Calculated properties

| formula | case | method | remark | reaction threshold energy from thermochemistry at 0 K [eV] |
|---|---|---|---|---|
| gas-phase ion-pair formation e⁻ + SnF4(SMe2) → SnF4⁻ + Me2S⁺ + e⁻ | - | r²SCAN-D4//ωB97X-D3(BJ) | not checked against measurements | 6.93 |
| gas-phase reaction e + SeI → Se⁺ + I + 2e | - | ωB97M-V//ωB97X-D3(BJ) | not checked against measurements | 11.58 |
| gas-phase ion-pair formation e⁻ + BMe2(NEt2) → BMe2⁻ + NEt2⁺ (rearranged) + e⁻ | - | PBE0-D3(BJ)//ωB97X-D3(BJ) | not checked against measurements | 10.34 |
| the gas-phase dissociative ionization e⁻ + WSCl → WCl⁺ + S + 2 e⁻ | - | CCSD(T)//ωB97X-D3(BJ) | not checked against measurements | 13.49 |
| gas-phase ion-pair formation e⁻ + Ta(NtBu)(NH2)3 → Ta(NH2)3⁺ + NtBu⁻ + e⁻ | - | ωB97M-V//ωB97X-D3(BJ) | not checked against measurements | 11.41 |
| the gas-phase dissociative ionization e⁻ + TeCl(NEtMe) → Te(NEtMe) + Cl⁺ + 2 e⁻ | - | r²SCAN-D4//ωB97X-D3(BJ) | not checked against measurements | 15.75 |
| the gas-phase dissociative electron attachment e⁻ + AlCl2(OH) → AlCl2⁻ + OH | - | r²SCAN-D4//ωB97X-D3(BJ) | not checked against measurements | 3.13 |
| the gas-phase ion-pair formation e⁻ + (SiMe2OMe)2O → CH3OSi(CH3)2OSi(CH3)2OCH2⁺ (rearranged) + H⁻ + e⁻ | parent molecule: 1,3-dimethoxytetramethyldisiloxane | B2GP-PLYP-D3(BJ)//ωB97X-D3(BJ) | not checked against measurements | 9.23 |
| gas-phase dissociative ionization e⁻ + GeCl2(SMe2) → GeCl(SMe2)⁺ + Cl + 2 e⁻ | - | PBE0-D3(BJ)//ωB97X-D3(BJ) | not checked against measurements | 10.30 |
| gas-phase ion-pair formation e⁻ + Cu(OH)(dmap) → Cu(OH)⁻ + dmap⁺ (rearranged) + e⁻ | dmap: 1-dimethylamino-2-propoxo | ωB97M-V//ωB97X-D3(BJ) | not checked against measurements | 7.14 |
| reaction RhF<sub>4</sub>(g) + e⁻ → RhF<sub>3</sub>⁺(g) + F⁻(g) + e⁻ | - | r²SCAN-D4//ωB97X-D3(BJ) | not checked against measurements; a ground state's spin is unsure | 11.33 |
| gas-phase dissociative electron attachment e⁻ + InMe2(GeH3) → InMe(GeH3)⁻ + CH3 | - | B2GP-PLYP-D3(BJ)//ωB97X-D3(BJ) | not checked against measurements | 0.84 |
| dissociative ionization of gaseous Pt(CO)<sub>2</sub>(NH<sub>3</sub>) by electron impact to give Pt(CO)(NH<sub>3</sub>) + CO⁺ + 2 e⁻ | - | r²SCAN-D4//ωB97X-D3(BJ) | not checked against measurements | 14.75 |
| gas-phase dissociative attachment (e + RhCl(PF3)2 → PF3⁻ + RhCl(PF3)) | - | PBE0-D3(BJ)//ωB97X-D3(BJ) | not checked against measurements; a ground state's spin is unsure | 2.19 |
| ion-pair dissociation of gaseous Si(CF<sub>3</sub>) into Si⁺ and CF<sub>3</sub>⁻ by electron impact | - | CCSD(T)//ωB97X-D3(BJ) | not checked against measurements | 9.17 |
| gas-phase ion-pair formation e⁻ + Mo(iPrCp)H2 → Mo(iPrCp)H⁺ + H⁻ + e⁻ | - | PBE0-D3(BJ)//ωB97X-D3(BJ) | not checked against measurements; a ground state's spin is unsure | 8.15 |